DFT results

## Y5Al2Bi (space group I4/mcm)
r²SCAN results
CIE 1976 lightness: 73
CIE 1976 a* coordinate: 1
color parameter b*: 10
metric chroma C*ab: 10

## Pt2HfMg (space group P4/mmm)
r²SCAN results
CIE 1976 lightness: 78
CIE 1976 a* coordinate: 1
color parameter b*: 14
metric chroma C*ab: 14

## In3Zn4MgLa2 (space group P-4m2)
r²SCAN results
CIE 1976 lightness: 79
CIE 1976 a* coordinate: 0.00
color parameter b*: 0.00
metric chroma C*ab: 0.00

## ZnHf3N (space group C2/m)
r²SCAN results
CIE 1976 lightness: 77
CIE 1976 a* coordinate: -2
color parameter b*: 2
metric chroma C*ab: 3

## RhNb4Ta5 (space group P4/mmm)
r²SCAN results
CIE 1976 lightness: 80
CIE 1976 a* coordinate: 4
color parameter b*: 8
metric chroma C*ab: 9

## Ba2CuIn4Ga3 (space group P-4m2)
r²SCAN results
CIE 1976 lightness: 81
CIE 1976 a* coordinate: 2
color parameter b*: -1
metric chroma C*ab: 2

## SnAg4Mg (space group Cmmm)
r²SCAN results
CIE 1976 lightness: 85
CIE 1976 a* coordinate: 1
color parameter b*: 0.00
metric chroma C*ab: 1

## Heusler ScCu2In (space group Fm-3m)
r²SCAN results
CIE 1976 lightness: 73
CIE 1976 a* coordinate: 5
color parameter b*: 13
metric chroma C*ab: 14

## SnInAg (space group P1)
r²SCAN results
CIE 1976 lightness: 90
CIE 1976 a* coordinate: -1
color parameter b*: 0.00
metric chroma C*ab: 1

## GaZnIrCa (space group C2/m)
r²SCAN results
CIE 1976 lightness: 75
CIE 1976 a* coordinate: 4
color parameter b*: 1
metric chroma C*ab: 4

## Ni9TaGe2 (space group P4/mmm)
r²SCAN results
CIE 1976 lightness: 82
CIE 1976 a* coordinate: 1
color parameter b*: 5
metric chroma C*ab: 5

## Fe3Mn (space group I4/mmm)
r²SCAN results
CIE 1976 lightness: 84
CIE 1976 a* coordinate: 0.00
color parameter b*: 4
metric chroma C*ab: 4